Calculated properties

Within r2SCAN, CaYNi2Si4 in Amm2 is found to have a plasma frequency of 4.89 eV, a rms Fermi velocity of 6.79 ×10⁵ m/s, a resistivity times mean free path of 14.2 ×10⁻¹⁶ Ω m², a lowest plasma frequency of 3.67 eV, a highest plasma frequency of 5.72 eV and a resistivity times mean free path along best axis of 10.1 ×10⁻¹⁶ Ω m².

ZnCrN2 in I-42d was studied in r2SCAN, where its plasma frequency equals 0.99 eV, its rms Fermi velocity equals 1.96 ×10⁵ m/s, its resistivity times mean free path equals 104 ×10⁻¹⁶ Ω m², its lowest plasma frequency equals 0.77 eV, its highest plasma frequency equals 1.08 eV and its resistivity times mean free path along best axis equals 85.8 ×10⁻¹⁶ Ω m².

Within r2SCAN, ordered Zr0.5Ti0.5C in R-3m is found to have a plasma frequency of 3.62 eV, a rms Fermi velocity of 6.71 ×10⁵ m/s, a resistivity times mean free path of 26.3 ×10⁻¹⁶ Ω m², a lowest plasma frequency of 3.54 eV, a highest plasma frequency of 3.76 eV and a resistivity times mean free path along best axis of 23.6 ×10⁻¹⁶ Ω m².

Mg5Pd6Bi in Cmmm was studied in r2SCAN, where its plasma frequency equals 5.06 eV, its rms Fermi velocity equals 6.75 ×10⁵ m/s, its resistivity times mean free path equals 13.7 ×10⁻¹⁶ Ω m², its lowest plasma frequency equals 5.01 eV, its highest plasma frequency equals 5.15 eV and its resistivity times mean free path along best axis equals 13.0 ×10⁻¹⁶ Ω m².

Within r2SCAN, Sc6Zr2Ti in P4_2/mnm is found to have a plasma frequency of 1.70 eV, a rms Fermi velocity of 1.52 ×10⁵ m/s, a resistivity times mean free path of 28.6 ×10⁻¹⁶ Ω m², a lowest plasma frequency of 1.51 eV, a highest plasma frequency of 1.79 eV and a resistivity times mean free path along best axis of 27.5 ×10⁻¹⁶ Ω m².

Y3IrAgAuIn3 in P-6 was studied in r2SCAN, where its plasma frequency equals 3.63 eV, its rms Fermi velocity equals 4.81 ×10⁵ m/s, its resistivity times mean free path equals 20.2 ×10⁻¹⁶ Ω m², its lowest plasma frequency equals 2.66 eV, its highest plasma frequency equals 5.04 eV and its resistivity times mean free path along best axis equals 11.2 ×10⁻¹⁶ Ω m².

Within r2SCAN, Ba2Pd4PtSn3 in P-4m2 is found to have a plasma frequency of 4.32 eV, a rms Fermi velocity of 5.36 ×10⁵ m/s, a resistivity times mean free path of 14.6 ×10⁻¹⁶ Ω m², a lowest plasma frequency of 2.61 eV, a highest plasma frequency of 4.96 eV and a resistivity times mean free path along best axis of 11.5 ×10⁻¹⁶ Ω m².

Within r2SCAN, Nb3Fe8Al in R3m is found to have a plasma frequency of 2.58 eV, a rms Fermi velocity of 2.18 ×10⁵ m/s, a resistivity times mean free path of 17.6 ×10⁻¹⁶ Ω m², a lowest plasma frequency of 2.41 eV, a highest plasma frequency of 2.67 eV and a resistivity times mean free path along best axis of 16.1 ×10⁻¹⁶ Ω m².

Y2AuGa in P4/mmm was studied in r2SCAN, where its plasma frequency equals 4.44 eV, its rms Fermi velocity equals 6.11 ×10⁵ m/s, its resistivity times mean free path equals 16.0 ×10⁻¹⁶ Ω m², its lowest plasma frequency equals 4.36 eV, its highest plasma frequency equals 4.58 eV and its resistivity times mean free path along best axis equals 15.0 ×10⁻¹⁶ Ω m².

Within r2SCAN, Ag3Sc2SnSe6 in C2/m is found to have a plasma frequency of 1.82 eV, a rms Fermi velocity of 3.85 ×10⁵ m/s, a resistivity times mean free path of 61.7 ×10⁻¹⁶ Ω m², a lowest plasma frequency of 1.13 eV, a highest plasma frequency of 2.10 eV and a resistivity times mean free path along best axis of 45.7 ×10⁻¹⁶ Ω m².

Within r2SCAN, ordered LiMg0.5Zn0.5PdGa in P-4m2 is found to have a plasma frequency of 7.47 eV, a rms Fermi velocity of 10.5 ×10⁵ m/s, a resistivity times mean free path of 9.48 ×10⁻¹⁶ Ω m², a lowest plasma frequency of 6.93 eV, a highest plasma frequency of 7.73 eV and a resistivity times mean free path along best axis of 8.88 ×10⁻¹⁶ Ω m².

hcp Mg was studied in r2SCAN, where its plasma frequency equals 7.24 eV, its rms Fermi velocity equals 10.9 ×10⁵ m/s, its resistivity times mean free path equals 10.7 ×10⁻¹⁶ Ω m², its lowest plasma frequency equals 6.93 eV, its highest plasma frequency equals 7.84 eV and its resistivity times mean free path along best axis equals 9.53 ×10⁻¹⁶ Ω m².